DFT results

[WC] tetragonal HfNbO4 in P-421m, neutral hafnium vacancy defect, 24-atom simulation cell, with respect to the elemental phases (remark: doubtful: it includes the strain energy of another functional's geometry): formation energy = 3.79 eV
[DFT-LDA] monoclinic Rb4IrO4 (010) in C2/m, thickness t = 12.9 Å (remark: doubtful: it includes the strain energy of another functional's geometry): surface formation energy = 0.67 J/m²
[r2SCAN meta-GGA] tetragonal BaSr2Ca3 (110) in P4/mmm, thickness t = 9.7 Å (remark: doubtful: the cells may differ in a second way, such as a distortion that only some of them made, so their differences needn't come from the stated change): film thickness t from the outermost nuclear positions = 6.873 Å
[GAM] tetragonal La4AgAl in P4/mmm: DOS within ~0.2 eV of EF = 1.433 states/eV per atom
[DFT (PBEsol)] tetragonal Hf4PdCu (110) in P4/mmm, thickness t = 9.0 Å: surface formation energy = 2.05 J/m²
[DFT (PBEsol)] tetragonal VCo2Ga3 in P4/mmm, mercury-on-gallium substitution (13-fold site), 1 out of 12: DOS within ~0.4 eV of EF = 0.680 states/eV per atom
[DFT (PBEsol)] Ce4Te3SeF4 in I4mm: magnetization M = 0.33 μ_B/atom
[HSEsol] TiNi3Al4 in I4/mmm, (100) surface, 9.7 Å film: DOS within ~0.2 eV of EF = 0.337 states/eV per atom, spin polarization near the Fermi level = -10.90 %, max. atomic spin moment ms = 1.508 Bohr magnetons
[rVV10] orthorhombic SeS (selenium monosulfide) in P212121, bromine-on-sulfur substitution (site 2 of 2), 1 out of 16: theoretical largest gap near EF = 0.391 eV, theoretical electronic gap between occupied and empty levels = 0.391 eV
[N12] Zr5Ga3 in I4/mcm, (101) surface, 11.9 Å film: E_vac − EF = 3.38 eV
[HSE06 hybrid DFT] monoclinic Rb2ThSnS4 in P2/m, strontium-on-rubidium substitution (site 2 of 2), 1 out of 8 (remark: doubtful: the run may have ended in a false, metastable or unconverged electronic or spin state): theoretical largest gap near EF = 1.489 eV, net spin magnetic moment per cell = 0.000 Bohr magnetons, max. atomic spin moment ms = 0.000 Bohr magnetons
[r2SCAN meta-GGA] tetragonal Cs2N3Br in P4/mbm, neutral bromine vacancy defect, 24-atom host supercell: net spin magnetic moment per cell = 1 Bohr magnetons, max. atomic spin moment ms = 0.015 Bohr magnetons
[DFT (PBEsol)] TaNb5V2C4 in Pm: DOS within ~0.4 eV of EF = 0.488 states/eV per atom
[HSE06 hybrid DFT] monoclinic Ti3Ni2Si4 (001) in C2/m, thickness t = 20.4 Å (remark: doubtful: it includes the strain energy of another functional's geometry): surface formation energy = 1.76 J/m²
[r2SCAN meta-GGA] orthorhombic BaPtNiAl5 (100) in Imm2, thickness t = 10.3 Å: theoretical band gap = 0.00 eV
[HSE06 hybrid DFT] tetragonal CsMg4Bi3 in P4/mmm, indium-on-magnesium substitution, 1 out of 16: theoretical largest gap near EF = 0.469 eV, theoretical electronic gap between occupied and empty levels = 0.000 eV